First-principles data

Ca2Pb2Te3S in I4/mmm; DFT-HSE06; formation enthalpy -1.2 eV/atom
AlIrRuZr in F-43m, cubic, Pd incorporated on the Ru sublattice, 1 in 8; DFT-r2SCAN; lattice parameter a 6.296 angstrom; average of the 8 shortest interatomic distances from the doping site 2.742 angstrom; relative change in volume per atom 0.584 %
Mg3S2Se in Immm, (100) surface, 7.4 Å film; MS-PBEl; ionization potential (IP) 5.3 eV
AlCuCoTa in P4mm, tetragonal, (110) surface, 8.0 Å film; DFT-HSE06 (remark: doubtful: it includes the strain energy of another functional's geometry); surface energy σ 2.0 J/m^2